[r²SCAN+U] Ni1 O7 P2 Zn1 (space group P21/c): calculated bandgap energy = 4.32 eV
[HSE06] B2 K2 O6 Zr1 (space group R-3m): calculated bandgap energy = 5.30 eV